At the rev-vdW-DF2 level, adsorbed H atom on I-precovered Ir(111), I precoverage 6.8 × 10¹⁴ cm⁻² (lateral cell area: 1.03 nm²) shows a shortest adsorbate-to-substrate H–Ir bond distance of 1.75 Å.